With r²SCAN+rVV10, we obtain for Al1 Cu1 Se1 Te1 (space group Cc, no. 9) a highest AO figure of merit for longitudinal acoustic waves of 10.13 10⁻¹⁵ s³/kg, a maximum Brillouin figure of merit n⁷p²/(ρv) of 177 10⁻⁹ m² s/kg, a dn_avg/dP of -1.44 10⁻³ per GPa and a max. stress optical coefficient (SOC) of 36.61 per TPa.

With r2SCAN, we obtain for Mo1 Zn3 (space group Pm3̄m, no. 221) an E_f of -0.08 eV per atom.

With r2SCAN, we obtain for mullite-type Bi₂Al₄O₉ an ion-clamped dielectric constant (r²SCAN) of 3.95.

With HSE06, on the structure from r²SCAN, of the electrons alone, at long wavelengths, we obtain for Gd3 O6 Y1 (space group R3̄, no. 148) a birefringence δ of 0.015 and an index of refraction (n) of 1.920.